{"formula": "(100) surface of β-ZrF4", "case": "reaction Zr(hfac)* + F* + Hhfac(g) → Zr(hfac)2* + HF(g) at a top Zr atom (originally bonded to 6 F), simulation cell with a 1.54 nm² cross-section parallel to the surface", "xc": "HSE06-D3(BJ)//r2SCAN+rVV10", "remark": "not checked against measurements; crowded by its periodic images", "reaction energy of the ligand's uptake [eV]": 0.37}
{"formula": "amorphous Al2O3 with 7.2 F per nm²", "case": "reaction Al(py)* + pyridine(g) → Al(py)2* (py = pyridine) at a top Al atom (originally bonded to 2 O and 2 F), 1.11 nm² cell", "xc": "ωB97M-V//r2SCAN+rVV10", "remark": "not checked against measurements; a state may be metastable; crowded by its periodic images; one patch of a glass that a learned potential made; the surface is metastable, as it has a lower form", "reaction energy of the ligand's uptake [eV]": -0.81}
{"formula": "amorphous HfF4 (a-HfF4)", "case": "reaction HfCl2* + F* + HCl(g) → HfCl3* + HF(g) at a top Hf atom (originally bonded to 6 F), simulation cell with a 1.39 nm² cross-section parallel to the surface", "xc": "RPBE//r2SCAN+rVV10", "remark": "not checked against measurements; a state may be metastable; one site of one small amorphous model", "reaction energy of the ligand's uptake [eV]": 0.53}
{"formula": "(-111) surface of β-ZrF4", "case": "reaction Zr* + F* + SiI4(g) → ZrI* + SiFI3(g) at a top Zr atom (originally bonded to 6 F), simulation cell with a 1.80 nm² cross-section parallel to the surface", "xc": "rev-vdW-DF2//r2SCAN+rVV10", "remark": "not checked against measurements", "reaction energy of the ligand's uptake [eV]": -0.06}
{"formula": "amorphous HfO2 with 6.7 F per nm²", "case": "reaction Hf(HCOO)* + F* + HCOOH(g) → Hf(HCOO)2* + HF(g) at a top Hf atom (originally bonded to 5 F and 1 O), 1.19 nm² cell", "xc": "ωB97M-V//r2SCAN+rVV10", "remark": "not checked against measurements; one patch of a glass that a learned potential made; the surface is metastable, as it has a lower form", "reaction energy of the ligand's uptake [eV]": -0.74}
{"formula": "δ-ZnCl2 (100) slab", "case": "reaction Zn(CH3)* + Cl* + CH4(g) → Zn(CH3)2* + HCl(g) at a top Zn atom (originally bonded to 4 Cl), simulation cell with a 1.82 nm² cross-section parallel to the surface", "xc": "r2SCAN+rVV10", "remark": "not checked against measurements; a state may be metastable", "reaction energy of the ligand's uptake [eV]": 2.22}
{"formula": "amorphous SiO2 with 4.1 F per nm²", "case": "reaction Si* + F* + HCOOH(g) → Si(HCOO)* + HF(g) at a top Si atom (originally bonded to 3 O and 1 F), 1.45 nm² cell", "xc": "rev-vdW-DF2//r2SCAN+rVV10", "remark": "not checked against measurements; a state may be metastable; one patch of a glass that a learned potential made", "reaction energy of the ligand's uptake [eV]": 0.55}
{"formula": "α-AlF3(01-12) with a single AlF3 ad-unit", "case": "reaction AlBr2* + F* + SiBr4(g) → AlBr3* + SiFBr3(g) at the added Al atom (originally bonded to 5 F), simulation cell with a 1.92 nm² cross-section parallel to the surface", "xc": "RPBE//r2SCAN+rVV10", "remark": "not checked against measurements; a state may be metastable", "reaction energy of the ligand's uptake [eV]": 0.10}
{"formula": "pristine bixbyite In2O3(111) surface", "case": "reaction In(OiPr)2* + iPrOH(g) → In(OiPr)3* + H* (on O) at a top In atom (originally bonded to 5 O), simulation cell with a 1.78 nm² cross-section parallel to the surface", "xc": "HSE06-D3(BJ)//r2SCAN+rVV10", "remark": "not checked against measurements; a state may be metastable", "reaction energy of the ligand's uptake [eV]": -0.54}
{"formula": "GaN(0001), with three F for every four top Ga atoms", "case": "reaction Ga* + F* + HCl(g) → GaCl* + HF(g) at a top Ga atom (originally bonded to 3 N and 3 F), simulation cell with a 1.40 nm² cross-section parallel to the surface", "xc": "r2SCAN+rVV10", "remark": "not checked against measurements; the polar slab has an unscreened field", "reaction energy of the ligand's uptake [eV]": -0.45}
{"formula": "NiCl2 (10-14) with one NiCl2 unit added", "case": "reaction Ni(acac)* + Cl* + Hacac(g) → Ni(acac)2* + HCl(g) at the added Ni atom (originally bonded to 4 Cl), simulation cell with a 1.44 nm² cross-section parallel to the surface", "xc": "rev-vdW-DF2//r2SCAN+rVV10", "remark": "not checked against measurements; its electronic state is in doubt", "reaction energy of the ligand's uptake [eV]": -0.02}
{"formula": "ZnF2 (110)", "case": "reaction Zn* + F* + SiCl4(g) → ZnCl* + SiFCl3(g) at a top Zn atom (originally bonded to 5 F), simulation cell with a 1.65 nm² cross-section parallel to the surface", "xc": "r2SCAN+rVV10", "remark": "not checked against measurements", "reaction energy of the ligand's uptake [eV]": -0.80}